{"compound": "cubic zinc(II) selenide", "system": "selenium–zinc divacancy", "method": "DFT-HSE06", "association energy (positive if bound) for E_F = E_v + E_g/2 [eV]": 2.10, "association energy (positive if bound) for n-type limit, E_F = E_c [eV]": 0.88, "association energy (positive if bound) for neutral pair from neutral constituents [eV]": 3.65}
{"compound": "Mg3HgTe4", "space_group": "P-43m, No. 215", "system": "substitutional lithium impurity at the mercury site", "method": "r²SCAN+rVV10 with HSE06 band edges", "remark": "further charges may be stable", "luminescence band width at 300 K for capture of an electron by the defect with charge 0 [eV]": 0.39}
{"compound": "GaS2 (010) surface", "space_group": "P-1, No. 2", "system": "top layer S, then S and 2 Ga, from the bulk band edges", "method": "r²SCAN+rVV10", "conduction band minimum below the vacuum level [eV]": 4.0}
{"compound": "NaCl-type rhodium monohydride (100) surface", "system": "top layer RhH, then RhH", "method": "DFT-r2SCAN", "magnetization integrated within the sphere around each topmost Rh atom [μ_B]": 0.33}